First-principles data

Formula  Symmetry  Case  Functional  Density of states within about 0.4 eV of the Fermi level [states/eV per atom]
WMoC2  Pmm2  substitutional Nb impurity at the Mo site (Nb_Mo), 25% Nb  DFT-r2SCAN  0.250